Computed values

## CuPt-ordered GaAlAs2, vacancy on the As sublattice (V_{As}), Wyckoff position 3a (0, 0, 0.62)
r²SCAN with HSE06 band edges results
remark: further charges may be stable
zero phonon line (electron capture at charge +1): 0.90 eV
relaxation energy (electron capture at charge +1): 0.46 eV
mean phonon energy (electron capture at charge +1): 14 meV
lower bound on the Huang Rhys factor (electron capture at charge +1): 33.0
classical barrier to nonradiative capture (electron capture at charge +1): 0.10 eV
emission peak if radiative (electron capture at charge +1): 0.43 eV

## PdGeO4 (C2/m, no. 12), vacancy on the Ge sublattice (V_{Ge})
r²SCAN+rVV10 with HSE06 band edges results
transition level above valence band (+2/+1): 0.21 eV
transition level below conduction band (+2/+1): 2.90 eV
transition level above valence band (+1/0): 0.82 eV
transition level below conduction band (+1/0): 2.29 eV
transition level above valence band (0/-1): 1.86 eV
transition level below conduction band (0/-1): 1.25 eV